First-principles data

Calculations on TaSi2 (space group P6222) (on the lattice of TaGe2) with r2SCAN+SOC yield a DOS near EF (about ±0.2 eV) of 0.348 states/eV per atom.